DFT results

| formula | symmetry | case | functional | result | expt. |
|---|---|---|---|---|---|
| GaY3N4 | P-43m | - | HSE06 | calculated band gap 1.48 eV | - |
| NbZr2O6 | Immm | - | PBE | volume 10.9 Å³ per atom | - |
| ordered In0.5Ga0.5S | P3m1 | - | HSE06@PBE | calculated band gap 1.82 eV | - |
| ordered Zr0.5Ti0.5Si2 | F222 | biaxially strained by +2.4% in the (001) plane, cell otherwise fixed | PET-OMAD-S (machine-learned potential) | energy relative to the unstrained cell 14.44 meV/atom; mean in-plane stress, positive in tension 6.037 GPa | - |
| ordered NbW0.5Mo0.5 | P2/m | (100)-plane biaxial strain: -1.2% | PET-OMat-S (machine-learned potential) | energy relative to the unstrained cell 3.186 meV/atom; mean in-plane stress, positive in tension -2.568 GPa | - |
| Hf3S5Te | - | sheet | PBE+SOC | electron affinity 4.88 eV | - |
| hexagonal diamond Si | P63/mmc | -2.25% biaxial strain in the (0001) plane | revPBE | energy relative to the unstrained cell 14.79 meV/atom; mean in-plane stress, positive in tension -5.222 GPa | - |
| rutile TiO2 | P42/mnm | -3% biaxial strain in the (001) plane | HSEsol | calculated band gap 3.36 eV | unstrained TiO2 (rutile, P42/mnm): band gap 3.06 eV (298 K) |